1. hexagonal As₂BaHf (space group P6₃/mmc), neutral hafnium interstitial, 32-atom cell: r²SCAN+D3(BJ)+SOC density of states within about 0.4 eV of the Fermi level 0.275 states/eV per atom
2. rhombohedral Fe₈ScTi₃ (space group R3m), aluminum substituting for iron (site 1 of 4), 1 in 24: MS-B86bl (remark: doubtful) density of states within about 0.4 eV of the Fermi level 0.731 states/eV per atom, spin polarisation near the Fermi level -13.34 %, net spin moment of the cell 35.2 μB, largest spin moment on one atom 2.231 μB
3. rhombohedral Mn₄SiV₃ (space group R3̄m): PBEsol density of states within about 0.4 eV of the Fermi level 0.646 states/eV per atom, spin polarisation near the Fermi level -24.76 %, largest spin moment on one atom 0.515 μB
4. orthorhombic As₈InPbSi₂Zn₄ (space group Amm2): TASK density of states within about 0.4 eV of the Fermi level 0.284 states/eV per atom
5. MnFe6Ga (space group P-6m2), neutral Fe vacancy (site 1 of 2), 24-atom cell: r²SCAN density of states within about 0.4 eV of the Fermi level 0.726 states/eV per atom, spin polarisation near the Fermi level -51.78 %, net spin moment of the cell 53.7 μB, largest spin moment on one atom 3.505 μB
6. hexagonal NTa₂ (space group P3̄1m): LDA density of states within about 0.4 eV of the Fermi level 0.384 states/eV per atom
7. rhombohedral CoRuSi₃V (space group R3m): rev-vdW-DF2 density of states within about 0.4 eV of the Fermi level 0.601 states/eV per atom
8. monoclinic Hf₂Ni₂Si₃Zr (space group C2/m): r²SCAN density of states within about 0.4 eV of the Fermi level 0.501 states/eV per atom